NiAs-type titanium monosulphide, -0.8% biaxial strain in the (10-10) plane
functional: DFT (PBEsol)
remark: doubtful: the average over energy may be far from the value at the Fermi level itself, and can even change the other way
density of states within about 0.2 eV of the Fermi level: 0.567 states/eV per atom